Calculated properties

| Formula | Space group | Method | Computed electronic band gap [eV] | measured |
|---|---|---|---|---|
| cubic As1 Pd1 Se1 | #198 | HSE06 hybrid DFT | 0.0 | - |
| orthorhombic PbICl (lead chloroiodide) | #38 | HSE06 hybrid DFT | 2.9 | - |
| tetragonal Be1 H4 Mg1 | #82 | HSE06 hybrid DFT | 5.6 | - |
| NaCuSnSe2 | P4/nmm | HSEsol | 0.5 | - |
| HfO2 | P4/nbm | HSE06 hybrid DFT | 5.8 | HfO2 (monoclinic, P21/c): band gap = 5.8 eV |
| tetragonal Cs5 In1 Te4 | #82 | HSE06 hybrid DFT | 2.3 | - |
| tetragonal Cd1 O8 V4 Zn1 | #82 | HSE06 hybrid DFT | 2.8 | - |
| monoclinic Fe1 Ga4 N5 | #5 | r2SCAN+rVV10 | 2.0 | - |